formula & space group & functional & atomic volume [Å³/atom] \\
\hline
BSeBr & No. 62 & r2SCAN+D4 & 25.5 \\